Computed values

[DFT-HSE06] missing Si atom near the SiO2/4H-SiC(11-20) interface, 0.7 Å into the 4H-SiC from interface 1, at a site bonded to 3 C + 1 O (remark: one site in one model; not converged with the cell's size; this method missed its lab check): U_eff = E(q+1) + E(q−1) − 2E(q) at q = -3 = 1.19 eV
[TASK] an N vacancy near the interface of SiO2 on Si3N4 (model 2), 6.3 Å into the amorphous Si3N4 from interface 2, at a site bonded to 3 Si (remark: one site in one model; the defect moves or rebonds away from this site; not converged with the cell's size; the same calculation in HSE06 missed its lab check): U_eff = E(q+1) + E(q−1) − 2E(q) at q = -1 = 1.06 eV, U_eff = E(q+1) + E(q−1) − 2E(q) at q = -2 = 0.34 eV
[DFT-HSE06] H interstitial close to the Si(110)/SiO2 interface, 1.3 Å into the amorphous SiO2 from interface 1, bonded to 2 Si at charge +1, bonded to 1 Si at charge -1 (remark: one site in one model; its rebonding leaves an atom further out short of a bond; its depth differs with its charge; this method missed its lab check): U_eff = E(q+1) + E(q−1) − 2E(q) at q = 0 = -0.38 eV
[HISS] V_N defect in the interface region of Al2SiO5 on GaN(0001), 1.5 Å into the GaN from interface 1, the Ga face, (0001), of GaN against Al2SiO5, at a site bonded to 4 Ga (remark: one site in one model; the defect moves or rebonds away from this site; the same calculation in HSE06 missed its lab check): U_eff = E(q+1) + E(q−1) − 2E(q) at q = 0 = -0.71 eV
[TASK] near-interface P vacancy in a pseudomorphic In0.5Ga0.5As/InP(001) heterostructure, 2.3 Å into the InP from interface 1, at a site bonded to 4 In (remark: one site in one model; the same calculation in HSE06 missed its lab check): U_eff = E(q+1) + E(q−1) − 2E(q) at q = +2 = -0.53 eV, U_eff = E(q+1) + E(q−1) − 2E(q) at q = +1 = 1.30 eV, U_eff = E(q+1) + E(q−1) − 2E(q) at q = 0 = -0.16 eV
[HISS] an In vacancy near the interface of Al2O3 on As-terminated In0.5Ga0.5As(001), 2.3 Å into the In0.5Ga0.5As from interface 2, the lower As-terminated (001) face of In0.5Ga0.5As against Al2O3, at a site bonded to 4 As (remark: one site in one model; the defect moves or rebonds away from this site; the same calculation in HSE06 missed its lab check): U_eff = E(q+1) + E(q−1) − 2E(q) at q = 0 = 0.02 eV
[HSE06 (relaxed in HSE06)] a-In-Zn-O (In:Zn = 1:1) containing an O_i defect, at a site where it rests at charge 0 as a peroxide ion, with O bonded to Zn at 1.99 Å, Zn at 2.16 Å, In at 2.21 Å, and O bonded to Zn at 2.12 Å, Zn at 2.19 Å, In at 2.30 Å (remark: a learned potential made the glass; not checked against measurements, and a related check on crystals missed; one site in one model; includes a lasting rearrangement of the glass): effective two-electron correlation energy (U_eff) = -0.66 eV
[HISS] Al vacancy near the interface of Si3N4 on polar Al0.25Ga0.75N surfaces, 1.4 Å into the Al0.25Ga0.75N from interface 2, the N face, (000-1), of Al0.25Ga0.75N against Si3N4, at a site bonded to 4 N (remark: one site in one model; includes a wider rearrangement of the stack; a broken-symmetry spin state; the same calculation in HSE06 missed its lab check): U_eff = E(q+1) + E(q−1) − 2E(q) at q = +1 = 1.08 eV, U_eff = E(q+1) + E(q−1) − 2E(q) at q = 0 = -0.16 eV